Within PET-OMat-S (machine-learned potential), Au2 Nb1 V1 [P4/mmm, tetragonal] (-0.75% (110) biaxial strain) (remark: without LO-TO splitting) is found to have a highest-frequency Γ mode without LO–TO splitting of 192 cm⁻¹.
Within DFT (LDA), Ge2 O7 Y2 [C2/m, monoclinic] (+2% (001) biaxial strain) is found to have a theoretical band gap of 4.07 eV.
Ag1 As1 In2 S2 [I-4m2, tetragonal] (1 GPa) was studied in DFT-PBEsol (remark: without LO-TO splitting), where its highest-frequency Γ mode without LO–TO splitting equals 297 cm⁻¹.
Within DFT-PBEsol, Mg2HfZn6 [P6/mmm] is found to have a volume of 16.2 Å³ per atom.
RbTlPdF3Br [Pm] (+1% biaxial strain in the (001) plane) was studied in DFT-HSE06, where its theoretical band gap equals 2.97 eV.
Al1 Ni4 Sc1 [Cmmm, orthorhombic] was studied in r²SCAN+rVV10, where its electronic density of states near the Fermi level (within about 0.2 eV) equals 0.553 states/eV per atom.
Within DFT-HSE06, Ba2 O5 Y2 [C2/m, monoclinic] is found to have a theoretical band gap of 4.38 eV.
Cd1 O6 Sn2 Sr1 [R3, rhombohedral] was studied in DFT-PBEsol, where its bulk modulus K equals 127 GPa.
Within SCAN, Co3 Hf5 [P4/mmm, tetragonal] (remark: doubtful: it includes the strain energy of another functional's geometry) is found to have a ΔHf of -0.37 eV/atom.
Within DFT-PBEsol, Al1 In2 La3 [P-3m1, trigonal] is found to have a theoretical band gap of 0.00 eV.
N2 Ta1 Ti1 [Cmc2_1, orthorhombic] was studied in BEEF-vdW, where its electronic density of states near the Fermi level (within about 0.2 eV) equals 0.655 states/eV per atom.
Within rVV10, Mo2 S1 Se7 Ti2 [P3m1, trigonal] is found to have a ΔHf of -0.80 eV/atom.
Bi1 P3 S2 Te4 [R3m, rhombohedral] was studied in DFT (LDA), where its ΔHf equals 0.03 eV/atom.
Al1 As4 In4 P1 [Imm2, orthorhombic] (+3% uniaxial deformation along [100]) was studied in SOGGA11, where its volume equals 27.3 Å³ per atom.
Hf2CN4 [P-3m1] was studied in DFT-r2SCAN, where its volume equals 12.2 Å³ per atom.
Al1 B1 N2 [Pmc2_1, orthorhombic] (ε_biax = +1% in the (001) plane, all other strains zero) was studied in DFT-HSE06, where its theoretical minimum direct energy gap equals 5.926 eV.